When gaseous VS (name: vanadium monosulfide) is calculated with binary-encounter-Bethe (BEB) theory on Hartree-Fock orbitals with an ωB97M-V threshold (remark: not checked against measurements; its ionization threshold is unsure; Hartree-Fock's electronic state may differ from DFT's), the total electron-impact ionization cross section Q_ion(8 eV) is 0.0885 Å², the total electron-impact ionization cross section Q_ion(10 eV) is 0.900 Å², the total electron-impact ionization cross section Q_ion(12 eV) is 2.16 Å², the total electron-impact ionization cross section Q_ion(15 eV) is 3.85 Å², the total electron-impact ionization cross section Q_ion(20 eV) is 5.85 Å² and the total electron-impact ionization cross section Q_ion(30 eV) is 7.89 Å².

We ran ωB97M-V//r²SCAN+rVV10 on H adatom on Cl-terminated Si(111) (one Cl per top-layer Si atom) (coverage 0.87 per nm²) (remark: not checked against measurements; at best metastable, as a reacted form is lower in r2SCAN+rVV10; a bond of the surface opens) and found that its electronic adsorption energy ΔE_ads, exothermic negative is -0.44 eV and its energy of adsorption from half an isolated H2 molecule is 1.92 eV.

When an O vacancy near the interface of amorphous Al2O3 on amorphous In3GaZn2O8 (5.2 Å into the amorphous Al2O3 from interface 1) is calculated with HSE06 hybrid DFT (remark: one site in one model; one charge is only metastable; a nearby site is lower; a lower state of another sort isn't counted; a lower structure may be missing; this method missed its lab check), the (+2/+1) charge transition level above the VBM of amorphous In3GaZn2O8 is 3.89 eV and the (+2/0) charge transition level above the VBM of amorphous In3GaZn2O8 is 3.52 eV.

We ran HSE06 on r²SCAN geometries on a Ga atom (bonded to 5 O; 3.66 Å from the defect) at an O vacancy (charge +2; the missing O was bonded to 1 In, 1 Ga and 1 Zn; nearest metals In at 2.1 Å, Zn at 2.2 Å, Ga at 2.4 Å, Zn at 2.9 Å and Zn at 3.0 Å) in amorphous InGaZnO4 (a-InGaZnO4) (remark: such values missed their lab check; a learned potential made the glass; the sign means little, as η is near 1) and found that its ⁷¹Ga C_Q is -17.5 MHz.

We ran DD-r²SCAN on Pb_Hf in monoclinic hafnium(IV) oxide (in its lowest form at each charge) (remark: not checked against measurements) and found that its transition level (0/2-) above E_v is 3.75 eV, its linear pressure coefficient of ε(0/-2) − E_VBM is 43 meV/GPa and its d[E_C − ε(0/-2)]/dP is -35 meV/GPa.

When the dipolar dissociation (DD) channel e⁻ + GaHI2 → I⁻ + [GaHI]⁺ + e⁻ (gas phase) is calculated with r²SCAN-D4//ωB97X-D3(BJ) (remark: not checked against measurements), the thermodynamic threshold energy at 0 K is 7.30 eV.

We ran ωB97M-V//r²SCAN+rVV10 on the reaction NH2* + aniline → NHPh* + NH3 on a-Si3N4 slab terminated by NH2 (4.3 nm⁻²) and NH (4.3 nm⁻²) (1.16 nm² cell) (remark: not checked against measurements; its edge-sharing tetrahedra may be unusually reactive; one patch of a glass that a learned potential made; the slab has a lower form) and found that its reaction energy from the separated reactants to the adsorbed products is -0.81 eV, its overall reaction energy, separated reactants to separated products is -0.32 eV and its ΔE_des (gaseous product) is 0.50 eV.

When a (102) twinning interface in monoclinic ZrO2 is calculated with HSE06 hybrid DFT (remark: from thin grains and few k-points, so it can be tenths of an eV off), the calculated bandgap is 5.37 eV, the highest occupied level relative to the bulk valence band maximum is -0.04 eV and the lowest unoccupied level relative to the bulk conduction band minimum is 0.10 eV.

When the gas-phase electron-impact dissociative ionization PO2Br + e⁻ → Br⁺ + PO2 + 2e⁻ is calculated with r²SCAN-D4//ωB97X-D3(BJ) (remark: not checked against measurements), the thermodynamic threshold energy at 0 K is 14.65 eV.

When a 3-atom copper nucleus on the clean RuO2(110) surface (unreacted with the surface) is calculated with r²SCAN+rVV10 (remark: this method missed its lab check; the slab's magnetism may be an artefact), the energy of the heaped or upright form less the flat-lying form is 0.44 eV.

We ran ωB97M-V//ωB97X-D3(BJ) on gaseous Hf(NMe2)(OEt)⁻ (anion of: (dimethylamido)(ethoxo)hafnium) (remark: more diffuse functions might bind the anion more) and found that its ground state multiplicity M is 2.

When the formation of 2 C2* from adsorbed CCCC on the Si-terminated (011) facet of IrSi (axis lengths c > a > b) is calculated with rev-vdW-DF2 (remark: not checked against measurements), the ΔE_r (each adsorbed species calculated separately) is 0.43 eV.

When interstitial Ti in CuAu-ordered GaAlAs2 (space group P-4m2) (an ordered alloy) is calculated with r2SCAN meta-GGA (remark: the spin is unsure; a lower state may be missing), the number of unpaired electrons in the +2 charge state is 2, the number of unpaired electrons in the +1 charge state is 3, the on-site magnetic moment of Ti in the +2 charge state, integrated over the PAW sphere is 1.43 μ_B and the on-site magnetic moment of Ti in the +1 charge state, integrated over the PAW sphere is 1.79 μ_B.

We ran binary-encounter-Bethe (BEB) theory on Hartree-Fock orbitals with an ωB97M-V threshold on gaseous GeCl2(CO) (name: carbonyldichlorogermanium) (remark: not checked against measurements) and found that its total electron-impact ionization cross section Q_ion(100 eV) is 11.6 Å², its total electron-impact ionization cross section Q_ion(200 eV) is 9.05 Å², its total electron-impact ionization cross section Q_ion(500 eV) is 5.25 Å² and its total electron-impact ionization cross section Q_ion(1000 eV) is 3.16 Å².

When the reaction H* + H* → H2(g) (recombinative desorption) at two neighbouring top atoms (C-H and C-H) on H-covered diamond(111) (0.88 nm² cell) is calculated with transition-state theory on r²SCAN+rVV10 (remark: this method missed its lab check on barriers; a spin crossing wasn't calculated), the log₁₀[k(700 °C)/s⁻¹] for the barrier-crossing step is -5.9, the log₁₀[k(900 °C)/s⁻¹] for the barrier-crossing step is -2.4 and the log₁₀[k(1100 °C)/s⁻¹] for the barrier-crossing step is 0.2.

When a shorted MFM capacitor with a Pca21 ZrO2(001) ferroelectric layer and SrVO3(001) electrodes (VO2 termination) (8 cation planes thick, cubic perovskite SrVO3 strained to fit the film, abrupt single-domain model, polarization counted from cubic fluorite) is calculated with RPBE on r²SCAN+rVV10 geometries (remark: the same calculation in r2SCAN+rVV10 missed its lab check; the electrode is strained by up to 6.3%; an electrode reconstructed; sensitive to spin; includes any change in the interface's bonding), the Δφ_Bn on switching P from pointing toward the electrode to pointing away from it is -1.04 eV.

When F_i in diamond-cubic germanium (space group Fd-3m, #227) (charge -1, no free-carrier scattering, 1e20 defects/cm³) is calculated with HSE06 (partly with r²SCAN force constants) + T-matrix and Boltzmann transport (remark: the same calculation in r2SCAN missed its lab check on dopants that give free carriers), the average rate of phonon scattering by defects at 0.5 THz from bond-stiffness changes alone is 0.0049 ns⁻¹, the average rate of phonon scattering by defects at 1 THz from bond-stiffness changes alone is 0.092 ns⁻¹, the average rate of phonon scattering by defects at 1.5 THz from bond-stiffness changes alone is 1.1 ns⁻¹, the average rate of phonon scattering by defects at 2 THz from bond-stiffness changes alone is 50 ns⁻¹, the average rate of phonon scattering by defects at 3 THz from bond-stiffness changes alone is 24 ns⁻¹ and the average rate of phonon scattering by defects at 4 THz from bond-stiffness changes alone is 7.9 ns⁻¹.

We ran DFT (PBEsol) on Ba on Mg's site in MgO (space group Fm-3m) (neutral) and found that its isotropic on-site force constant of Ba is 18.5 eV/Å².

We ran r²SCAN-D4//ωB97X-D3(BJ) on the gas-phase dissociation tBuNH2 → CH3C(CH2)(CH3)NH2 + H (parent molecule: tert-butylamine) (remark: not checked against measurements) and found that its bond dissociation energy D_0 is 4.07 eV.

When the reaction O-[C4H12NSi]* + MoCp2H2 → O-MoH(C5H5)2* + [C4H12NSi]H (MoCp2H2 = bis(cyclopentadienyl)dihydridomolybdenum) at a full inhibitor layer of bis(dimethylamino)dimethylsilane (bound by SiMe2(NMe2)2 + H* → SiC4H12N* + C2H7N; 2.1 per nm²), less one molecule per cell, on OH-terminated amorphous SiO2 (4.1 OH nm⁻²) (1.45 nm² cell) is calculated with HSE06-D3(BJ)//r²SCAN+rVV10 (remark: not checked against measurements; an unconfirmed saddle; one patch of a glass that a learned potential made; the reference layer relaxed to a lower form; the slab has a lower form), the TS energy relative to separated reactants is 2.33 eV and the ΔE‡ (from the adsorbed state) is 3.21 eV.

We ran HSE06 on HSE06+D3(BJ) geometries on a Hf atom (bonded to 5 O at 1.99 to 2.13 Å; 2.1 Å into the amorphous HfO2 from the interface) in a stack of single-layer WS2 with an amorphous HfO2 overlayer (remark: one small model of the interface) and found that its ground-state intrinsic atomic orbital charge q_IAO of Hf is 1.54 e.

When interstitial H near the interface of pseudomorphic Al0.5Ga0.5N on GaN(0001) (2.4 Å into the Al0.5Ga0.5N from interface 1, the Ga face, (0001), of GaN against Al0.5Ga0.5N, bonded to 1 N at charge +1, bonded to 2 Al + 1 Ga at charge -1) is calculated with r2SCAN meta-GGA (remark: one site in one model; its depth differs with its charge; the same calculation in HSE06 missed its lab check), the defect effective U parameter centered on charge state 0 is -1.59 eV.

When one W atom on a substrate-free 1T-HfS2 single layer with an isolated S vacancy in the upper atomic plane of S (where it lands from below) is calculated with r²SCAN+rVV10 (remark: this method missed its lab check), the z coordinate relative to the sheet's mid-plane is -1.79 Å.

When a Zn atom (bonded to 4 O at 1.97 to 2.10 Å) in amorphous Ga-Zn oxide (Ga:Zn = 5:1) (defect-free, quenched sample 2) is calculated with HSE06 on r²SCAN geometries (remark: such values missed their lab check; a learned potential made the glass), the ⁶⁷Zn quadrupolar coupling constant C_Q is 16.9 MHz.

When the reaction [CH3S]* + MoCl5 → Cl* + [CH3S]MoCl4 at a full inhibitor layer of methanethiol (bound by MeSH → CH3S* + ½ H2; 8.1 per nm²), less one molecule per cell, on bare W(110) (1.48 nm² cell, gas at 10 Pa) is calculated with transition-state theory on rev-vdW-DF2//r²SCAN+rVV10 (remark: not checked against measurements; each molecule is taken to wait as the bound ion; from a constrained structure, not a true saddle; the adsorbed precursor is ionized, so this holds only at about one per cell; the products lie above the transition state; the reference layer relaxed to a lower form; with estimated vibrations), the Arrhenius activation energy for reaction from the adsorbed state (400 °C) is 1.53 eV and the log k (base 10, k in s⁻¹) for the surface reaction from the adsorbed state at 400 °C is -0.1.

When the reaction Si(OH)3(OB(OH)2) + H2O2 = B(OH)2(OOH) + Si(OH)4 (aqueous, as written) (undissociated molecules at 1 mol/L in pure water, no explicit solvent) is calculated with r²SCAN-D4/SMD//B3LYP-D4 (remark: checked against only a few measurements), the ΔG_rxn at 25 °C is 2.5 kJ mol⁻¹.

When a pair of carbon and oxygen interstitials in tetragonal copper dialuminide (CuAl2) (space group I4/mcm, #140) (θ phase structure, 96-site supercell, 4.61 Å apart, sharing no host neighbours, C beside 4 Al, O beside 4 Al) is calculated with r2SCAN meta-GGA, the V_rel(pair) − ΣV_rel(isolated defects) is -0.3 Å^3, the largest shift in position of any host atom is 0.35 Å, the Bader charge on C is -2.65 e, the shortest carbon-aluminum distance is 1.94 Å, the Bader charge on O is -1.83 e and the shortest oxygen-aluminum distance is 1.90 Å.

When N_i in zincite (zinc monoxide) (in its lowest form at each charge) is calculated with HSE06 hybrid DFT (remark: not checked against measurements), the lowest principal elastic dipole moment at charge 0 (positive sign: defect expands the lattice) is 9.8 eV, the P_2 (q = 0), elastic dipole tensor eigenvalue with P_1 ≤ P_2 ≤ P_3 (positive for expansion) is 10.0 eV and the largest principal value of the elastic dipole tensor in charge state 0 (positive for lattice expansion) is 13.1 eV.

We ran scalar-relativistic r²SCAN on the isolated neutral Ru–In diatomic system (lowest electronic state found, head-on collision, by centre-of-mass energy) (remark: not checked against measurements) and found that its minimum internuclear distance at a collision energy of 1000 eV is 0.703 Å and its minimum internuclear distance at a collision energy of 3000 eV is 0.505 Å.

We ran r²SCAN+rVV10 on the reaction O-H* + Hf(NMe2)4 → O-Hf(NMe2)3* + HNMe2 (Hf(NMe2)4 = tetrakis(dimethylamido)hafnium) at a full inhibitor layer of (dimethylamino)trimethylsilane (bound by SiMe3(NMe2) + H* → SiC3H9* + C2H7N; 3.9 per nm²), less one molecule per cell, on OH-terminated amorphous Ta2O5 (4.7 OH nm⁻²) (1.27 nm² cell) (remark: an unconfirmed saddle; one patch of a glass that a learned potential made; the slab has a lower form) and found that its Bader charge on the reacting O atom in the transition state is -1.19 e, its Bader charge on the reacting H atom in the transition state is 0.46 e, its Bader charge on the reacting Hf atom in the transition state is 2.39 e and its Bader charge on the reacting N atom in the transition state is -1.19 e.

We ran PBE0-D3(BJ)//ωB97X-D3(BJ) on the gas-phase electron-impact dissociative ionization Ge(SiCl3)Cl3 + e⁻ → Cl⁺ + Ge(SiCl3)Cl2 + 2e⁻ (remark: not checked against measurements) and found that its thermodynamic threshold energy at 0 K is 16.75 eV.

We ran r²SCAN+rVV10 on the reaction [C4H9S]* + Hf(OtBu)4 → OtBu* + [C4H9S]Hf(OtBu)3* (Hf(OtBu)4 = tetrakis(tert-butoxo)hafnium) at a full inhibitor layer of butanethiol (bound by BuSH → C4H9S* + ½ H2; 6.1 per nm²), less one molecule per cell, on clean (111) facet of Cu (1.48 nm² cell) (remark: a surface atom is drawn up, over an unknown barrier; an inhibitor lifts off the surface, over an unknown barrier; an unconfirmed saddle) and found that its transition-state Hf–S distance (reacting atoms) is 2.68 Å, its transition-state Hf–O distance (reacting atoms) is 3.04 Å, its transition-state O–Cu distance (reacting atoms) is 1.80 Å and its transition-state S–Cu distance (reacting atoms) is 2.11 Å.